Relaxed structures from a DFT study of interstitial Cu at the P core of the perfect 60° dislocation in InP (F-43m)

They can include metastable forms and reference structures, such as a clean host or a free molecule. Learned potentials proposed many of the starting structures, and made any amorphous part.

The defect in the dipole's cell (CuIn288P288), relaxed in r2SCAN:
577
Lattice="19.6787 -20.5315 -0.9592 23.5939 20.5315 0.4259 0 0 16.707" pbc="T T T"
P 23.932 -3.847 -0.064
In 19.065 -2.975 -0.07
In 26.345 -2.991 -0.058
P 16.72 -3.882 0.036
P 11.49 -0.742 0.022
P 21.713 -7.256 0.122
P 29.09 -7.189 0.138
In 24.12 -6.407 0.09
P 31.575 -3.567 0.093
P 21.509 -17.533 0.211
In 23.963 -16.654 0.202
P 24.135 -14.089 0.224
In 26.58 -13.254 0.23
P 26.642 -10.67 0.192
In 21.779 -9.817 0.199
In 29.078 -9.801 0.218
In 16.913 -6.424 0.204
In 31.518 -6.221 0.194
In 16.805 -16.682 0.271
P 16.95 -14.128 0.338
In 19.344 -13.241 0.263
P 19.379 -10.685 0.26
In 14.627 -9.858 0.396
P 14.557 -7.326 0.404
In 12.084 -3.213 0.397
In 34.199 -2.892 0.413
P 12.246 -10.714 0.534
In 9.82 -6.643 0.637
P 42.131 -0.465 0.586
In 37.467 0.437 0.618
P 34.999 -0.413 0.698
P 7.404 -7.34 0.763
P 9.794 -4.147 0.784
P 38.001 2.957 0.771
In 5.333 -2.944 0.919
In 33.448 4.065 0.942
In 35.858 7.3 0.89
P 33.441 6.572 1.002
P 5.97 -0.445 1.129
In 1.304 0.469 1.108
P 31.091 3.184 1.069
In 31.013 10.675 1.105
In 8.449 0.401 1.154
P 9.202 2.883 1.202
In 28.659 7.349 1.174
P 28.616 9.873 1.206
In 11.795 3.615 1.302
P 11.773 6.253 1.265
P 26.311 6.423 1.303
In 14.191 7.214 1.325
P 14.208 9.826 1.26
P 21.486 9.814 1.342
In 16.645 10.675 1.327
In 23.882 10.693 1.306
P 23.945 13.249 1.344
P 16.724 13.258 1.329
In 26.336 14.148 1.294
In 26.45 3.879 1.356
P 19.121 6.393 1.384
In 21.524 7.254 1.37
In 19.169 14.095 1.368
P 19.4 16.657 1.437
P 26.527 16.699 1.39
In 21.854 17.547 1.439
P 14.957 -0.538 1.498
P 16.872 2.96 1.45
P 24.11 2.959 1.469
In 19.28 3.831 1.475
In 17.309 0.414 1.622
P 22.165 -0.463 1.722
P 29.318 -0.42 1.713
In 24.531 0.426 1.71
P 20.285 -3.851 2.039
In 22.668 -2.99 2
In 31.42 0.856 2.022
P 27.676 -3.803 2.066
In 15.516 -3.007 2.102
In 30.121 -2.897 2.12
P 25.375 -7.244 2.191
In 20.493 -6.402 2.205
In 27.798 -6.379 2.209
Cu 11.334 -0.496 2.2
In 20.349 -16.659 2.306
P 20.522 -14.101 2.346
In 22.938 -13.231 2.313
P 22.991 -10.666 2.289
P 30.278 -10.722 2.321
In 25.413 -9.817 2.274
P 18.113 -7.276 2.293
P 32.73 -7.161 2.307
P 17.932 -17.571 2.35
In 15.806 -13.239 2.437
In 18.192 -9.825 2.353
P 15.81 -10.7 2.473
In 13.37 -6.497 2.508
In 35.201 -6.385 2.456
P 13.234 -3.968 2.507
P 35.392 -3.808 2.509
In 11.051 -9.915 2.639
In 37.905 -2.995 2.571
P 11.018 -7.404 2.71
P 38.559 -0.486 2.7
In 41.007 0.431 2.681
In 34.046 0.682 2.827
In 6.27 -6.463 2.87
In 8.74 -3.247 2.906
In 36.949 3.919 2.873
P 6.338 -3.925 2.992
P 34.556 3.164 3.009
P 37.013 6.447 2.964
In 32.259 7.373 3.107
P 2.434 -0.426 3.195
In 4.892 0.476 3.237
In 29.917 4.048 3.17
P 29.869 6.557 3.25
P 32.219 9.887 3.178
P 9.364 -0.766 3.309
P 5.469 2.998 3.251
In 7.975 3.806 3.277
P 8.102 6.386 3.284
In 10.567 7.193 3.338
In 13.006 10.749 3.334
In 27.44 10.719 3.308
P 13.158 2.866 3.418
P 27.646 3.013 3.45
P 15.46 6.381 3.43
In 25.114 7.28 3.396
P 17.864 9.816 3.421
P 25.063 9.829 3.388
In 20.284 10.67 3.432
P 27.468 13.256 3.371
In 22.777 14.115 3.442
In 13.67 0.323 3.506
In 15.583 3.804 3.51
In 22.903 3.841 3.546
P 22.736 6.395 3.461
In 17.884 7.243 3.464
P 20.362 13.234 3.453
P 23.006 16.671 3.52
In 25.422 17.59 3.495
P 20.522 2.967 3.582
P 18.55 -0.458 3.762
P 25.761 -0.471 3.833
In 20.927 0.426 3.777
In 28.08 0.501 3.765
P 23.932 -3.847 4.113
In 19.062 -2.975 4.108
In 26.345 -2.991 4.12
P 16.716 -3.88 4.21
P 21.714 -7.256 4.299
P 29.091 -7.189 4.315
In 24.121 -6.407 4.267
P 31.575 -3.566 4.27
P 21.51 -17.532 4.389
In 16.805 -16.681 4.448
In 23.965 -16.653 4.384
P 24.135 -14.088 4.402
In 26.58 -13.254 4.409
In 19.344 -13.241 4.44
P 19.38 -10.684 4.437
P 26.643 -10.669 4.369
In 21.78 -9.817 4.377
In 29.078 -9.8 4.396
In 16.913 -6.423 4.381
In 31.518 -6.22 4.372
P 11.395 -0.635 4.431
P 16.951 -14.127 4.514
In 14.626 -9.855 4.573
P 14.557 -7.323 4.584
In 12.057 -3.117 4.614
In 34.198 -2.891 4.59
P 12.246 -10.713 4.711
In 9.825 -6.632 4.819
P 42.132 -0.465 4.763
In 37.466 0.437 4.795
P 7.408 -7.333 4.941
P 34.998 -0.412 4.875
P 38.001 2.958 4.948
P 9.796 -4.137 4.974
In 5.351 -2.933 5.11
In 33.448 4.065 5.119
In 35.858 7.301 5.067
P 31.091 3.183 5.246
P 33.441 6.572 5.179
P 6.037 -0.441 5.32
In 1.305 0.469 5.287
In 31.015 10.68 5.283
In 8.54 0.448 5.409
P 9.216 2.929 5.375
P 11.776 6.265 5.441
In 28.66 7.351 5.352
P 14.21 9.83 5.437
P 28.618 9.876 5.383
In 11.808 3.631 5.483
In 26.45 3.88 5.533
P 26.312 6.424 5.48
In 14.194 7.219 5.504
In 21.523 7.253 5.548
P 21.487 9.814 5.52
In 16.646 10.677 5.505
In 23.883 10.694 5.484
P 16.725 13.259 5.506
P 23.948 13.251 5.523
In 19.17 14.096 5.545
In 26.34 14.152 5.474
P 16.867 2.96 5.629
P 24.11 2.959 5.646
P 19.119 6.391 5.562
P 19.401 16.658 5.614
P 26.541 16.703 5.57
In 21.855 17.547 5.616
P 14.921 -0.547 5.68
In 19.276 3.829 5.653
In 17.279 0.415 5.805
P 22.164 -0.463 5.9
P 29.318 -0.42 5.89
In 24.53 0.426 5.887
P 20.283 -3.85 6.216
P 27.677 -3.802 6.243
In 22.667 -2.99 6.177
In 31.42 0.857 6.202
In 15.503 -3.022 6.278
In 30.121 -2.897 6.297
P 25.375 -7.244 6.368
In 20.492 -6.402 6.381
In 27.799 -6.379 6.386
P 17.933 -17.572 6.526
In 20.35 -16.659 6.483
P 20.522 -14.101 6.522
In 22.939 -13.231 6.491
P 22.992 -10.666 6.466
P 30.279 -10.719 6.498
In 18.192 -9.824 6.529
In 25.414 -9.817 6.451
P 18.112 -7.275 6.47
P 32.73 -7.16 6.484
In 15.806 -13.238 6.613
P 15.81 -10.699 6.649
In 35.202 -6.385 6.632
In 13.363 -6.489 6.683
P 13.22 -3.965 6.685
P 35.392 -3.807 6.685
In 37.906 -2.995 6.747
In 11.05 -9.915 6.816
P 11.016 -7.406 6.889
P 38.559 -0.485 6.876
In 41.008 0.431 6.857
In 6.281 -6.446 7.048
In 34.046 0.682 7.004
In 36.949 3.92 7.049
In 8.766 -3.18 7.096
P 37.013 6.448 7.14
P 6.369 -3.909 7.176
P 34.556 3.165 7.186
In 29.917 4.048 7.346
In 32.259 7.374 7.284
P 2.441 -0.426 7.368
In 4.905 0.467 7.407
P 5.474 2.995 7.428
P 29.869 6.557 7.427
P 32.219 9.887 7.355
P 9.52 -0.739 7.472
In 7.98 3.811 7.468
P 8.104 6.39 7.463
In 10.569 7.196 7.518
In 27.444 10.725 7.485
In 13.007 10.75 7.511
P 27.479 13.263 7.549
P 13.147 2.851 7.587
P 27.646 3.013 7.627
P 15.456 6.373 7.607
P 22.737 6.396 7.638
In 17.879 7.238 7.641
In 25.115 7.282 7.573
P 17.863 9.813 7.598
P 25.067 9.832 7.565
In 20.283 10.669 7.609
P 20.362 13.234 7.63
In 22.777 14.115 7.619
In 13.567 0.279 7.655
In 15.567 3.791 7.688
In 22.902 3.841 7.723
P 23.008 16.671 7.696
In 25.425 17.59 7.671
P 20.521 2.967 7.76
P 18.541 -0.457 7.937
In 28.079 0.501 7.941
P 25.761 -0.471 8.009
In 20.918 0.425 7.951
P 23.932 -3.847 8.29
In 19.055 -2.974 8.282
In 26.345 -2.991 8.296
In 24.121 -6.407 8.444
P 16.712 -3.88 8.388
P 31.575 -3.566 8.447
P 26.643 -10.669 8.548
P 21.714 -7.256 8.476
P 29.091 -7.188 8.492
In 31.518 -6.22 8.548
P 21.511 -17.533 8.565
In 16.806 -16.682 8.623
In 23.967 -16.655 8.559
P 24.136 -14.09 8.579
In 26.581 -13.253 8.588
In 19.344 -13.24 8.616
P 19.38 -10.684 8.613
In 21.78 -9.816 8.553
In 29.079 -9.8 8.574
In 16.911 -6.421 8.558
P 11.421 -0.636 8.597
P 16.951 -14.129 8.689
In 14.625 -9.853 8.747
P 14.555 -7.322 8.755
In 12.061 -3.089 8.798
In 34.198 -2.892 8.766
P 12.246 -10.713 8.888
P 42.134 -0.465 8.938
In 9.823 -6.62 8.995
In 37.465 0.437 8.971
P 7.41 -7.332 9.118
P 34.998 -0.413 9.051
P 38.001 2.957 9.124
P 9.803 -4.13 9.151
In 35.858 7.301 9.244
In 5.349 -2.932 9.285
In 33.448 4.066 9.296
P 31.091 3.184 9.423
P 33.441 6.573 9.356
P 6.035 -0.447 9.496
In 8.561 0.392 9.53
In 1.309 0.468 9.459
In 28.66 7.352 9.528
In 31.016 10.682 9.459
P 9.212 2.899 9.552
In 11.794 3.618 9.648
P 11.775 6.258 9.617
P 14.209 9.827 9.614
P 28.619 9.877 9.56
In 26.45 3.88 9.71
P 19.119 6.391 9.738
P 26.312 6.425 9.657
In 14.191 7.214 9.679
In 21.522 7.253 9.724
P 21.487 9.813 9.696
In 16.645 10.675 9.681
In 23.883 10.694 9.66
P 16.725 13.258 9.683
P 23.949 13.25 9.699
In 19.17 14.095 9.722
In 26.341 14.151 9.65
P 26.541 16.701 9.747
P 14.926 -0.55 9.842
P 16.864 2.958 9.804
P 24.11 2.959 9.823
In 19.272 3.828 9.829
P 19.401 16.657 9.79
In 21.855 17.547 9.792
In 17.271 0.411 9.986
P 22.163 -0.463 10.073
P 29.319 -0.42 10.066
In 24.529 0.426 10.063
P 20.282 -3.85 10.389
P 27.676 -3.803 10.42
In 22.665 -2.989 10.352
In 31.421 0.857 10.376
P 25.375 -7.244 10.545
In 15.505 -3.007 10.459
In 30.121 -2.897 10.474
P 22.991 -10.666 10.643
In 25.414 -9.817 10.629
P 18.113 -7.276 10.645
In 20.492 -6.401 10.557
In 27.798 -6.379 10.563
P 17.932 -17.571 10.703
In 20.349 -16.658 10.658
P 20.522 -14.1 10.699
In 22.938 -13.23 10.666
P 30.278 -10.723 10.675
In 18.192 -9.824 10.705
P 32.729 -7.161 10.661
In 15.807 -13.242 10.787
P 15.812 -10.704 10.82
In 35.201 -6.386 10.808
In 13.363 -6.49 10.856
P 13.227 -3.968 10.857
P 35.391 -3.808 10.862
In 37.904 -2.995 10.922
In 11.05 -9.913 10.992
In 41.006 0.431 11.03
P 11.015 -7.404 11.064
P 38.558 -0.486 11.052
In 6.282 -6.443 11.224
In 34.046 0.681 11.181
In 36.949 3.918 11.226
In 8.771 -3.176 11.268
P 37.013 6.446 11.316
P 6.372 -3.908 11.351
P 34.556 3.164 11.362
P 2.438 -0.427 11.544
In 29.917 4.048 11.523
In 32.259 7.374 11.46
P 32.219 9.887 11.531
P 9.529 -0.737 11.643
In 4.902 0.467 11.574
P 5.473 2.993 11.604
In 7.982 3.799 11.635
P 8.104 6.381 11.639
P 29.869 6.557 11.603
In 10.569 7.19 11.692
In 25.115 7.282 11.749
P 25.067 9.832 11.742
In 13.006 10.748 11.687
In 27.444 10.725 11.661
P 27.48 13.263 11.725
In 13.556 0.267 11.805
P 13.143 2.843 11.754
P 27.646 3.013 11.803
P 15.455 6.37 11.783
P 22.737 6.396 11.815
In 17.878 7.236 11.817
P 17.862 9.811 11.774
In 20.282 10.668 11.786
P 20.362 13.233 11.806
In 22.776 14.114 11.795
In 25.423 17.59 11.845
P 20.521 2.967 11.935
In 15.562 3.787 11.861
In 22.901 3.842 11.899
P 23.006 16.671 11.872
P 18.549 -0.459 12.11
In 20.923 0.426 12.128
In 28.08 0.501 12.117
P 25.762 -0.471 12.184
P 23.931 -3.847 12.465
In 19.059 -2.976 12.458
In 26.344 -2.991 12.472
In 24.12 -6.407 12.62
P 16.717 -3.881 12.563
P 31.575 -3.567 12.624
P 21.509 -17.533 12.74
In 23.965 -16.653 12.731
P 26.643 -10.672 12.724
In 21.779 -9.816 12.73
P 21.713 -7.256 12.652
P 29.09 -7.19 12.669
In 16.913 -6.421 12.734
In 31.518 -6.221 12.725
In 16.805 -16.682 12.801
P 24.135 -14.089 12.754
In 26.582 -13.257 12.762
In 19.344 -13.241 12.793
P 19.379 -10.684 12.79
In 29.078 -9.802 12.75
P 11.422 -0.642 12.78
P 16.95 -14.128 12.867
In 14.629 -9.866 12.92
P 14.562 -7.337 12.92
In 34.198 -2.891 12.944
In 12.066 -3.095 12.961
P 12.246 -10.716 13.063
P 42.127 -0.465 13.113
In 37.466 0.437 13.148
In 9.824 -6.623 13.17
P 34.998 -0.413 13.228
P 7.41 -7.333 13.294
P 9.807 -4.132 13.326
P 38.001 2.957 13.301
In 35.858 7.298 13.419
In 5.344 -2.935 13.454
In 33.448 4.064 13.472
P 33.441 6.57 13.532
In 1.298 0.469 13.629
P 31.091 3.181 13.599
In 31.015 10.681 13.635
P 6.023 -0.448 13.67
In 8.546 0.388 13.68
P 9.208 2.893 13.729
In 28.66 7.352 13.705
P 28.618 9.876 13.737
In 11.79 3.608 13.812
P 11.775 6.251 13.793
P 26.312 6.425 13.833
P 14.208 9.825 13.79
In 23.882 10.693 13.837
In 26.339 14.15 13.825
In 26.45 3.88 13.886
P 19.118 6.39 13.914
In 14.19 7.213 13.853
In 21.522 7.252 13.9
P 21.486 9.813 13.873
In 16.644 10.675 13.857
P 23.948 13.25 13.875
P 16.724 13.257 13.859
In 19.169 14.094 13.897
P 26.537 16.7 13.922
P 14.931 -0.556 14.015
P 16.864 2.954 13.979
P 24.111 2.959 13.999
In 19.272 3.826 14.005
P 19.399 16.657 13.966
In 21.852 17.546 13.966
P 22.168 -0.463 14.248
P 29.318 -0.42 14.243
In 17.279 0.406 14.154
In 24.533 0.427 14.239
In 22.667 -2.99 14.529
P 20.284 -3.851 14.567
P 27.676 -3.803 14.596
In 15.521 -3.007 14.638
In 31.42 0.855 14.555
P 25.374 -7.244 14.721
In 20.492 -6.402 14.734
In 27.798 -6.379 14.739
In 30.121 -2.898 14.65
In 20.349 -16.659 14.834
In 22.937 -13.231 14.843
P 22.991 -10.666 14.82
In 25.413 -9.817 14.803
P 18.112 -7.276 14.823
P 32.729 -7.162 14.837
P 17.932 -17.572 14.88
P 20.521 -14.101 14.876
P 30.278 -10.726 14.852
In 18.191 -9.824 14.882
In 15.806 -13.24 14.967
P 15.81 -10.701 15.002
In 13.374 -6.525 15.021
In 35.201 -6.386 14.985
P 13.251 -4.006 14.999
P 35.392 -3.808 15.039
In 37.905 -2.995 15.1
In 11.049 -9.921 15.167
P 11.016 -7.412 15.237
P 38.559 -0.486 15.23
In 41.008 0.431 15.21
In 6.279 -6.449 15.399
In 8.761 -3.189 15.434
In 34.047 0.682 15.358
In 36.949 3.919 15.403
P 6.363 -3.911 15.524
P 34.556 3.164 15.539
P 37.013 6.446 15.494
In 32.258 7.37 15.636
P 2.42 -0.427 15.717
In 4.872 0.476 15.733
In 29.917 4.046 15.699
P 32.217 9.883 15.707
P 9.469 -0.73 15.828
P 5.468 2.995 15.779
In 7.981 3.796 15.809
P 8.103 6.378 15.816
P 29.868 6.555 15.779
In 27.443 10.724 15.837
P 13.149 2.869 15.94
In 10.568 7.187 15.866
In 25.115 7.282 15.926
P 25.066 9.832 15.918
In 13.005 10.747 15.863
P 27.476 13.262 15.901
In 13.678 0.341 16.009
P 27.645 3.012 15.98
In 15.58 3.801 16.039
P 15.457 6.378 15.959
P 22.738 6.396 15.991
In 17.882 7.24 15.993
P 17.863 9.814 15.951
In 20.282 10.669 15.962
P 20.36 13.233 15.983
In 22.774 14.114 15.971
P 23 16.67 16.048
In 25.416 17.588 16.018
P 20.523 2.968 16.111
In 22.903 3.843 16.075
P 18.56 -0.459 16.281
In 20.933 0.427 16.302
In 28.079 0.5 16.295
P 25.761 -0.471 16.362
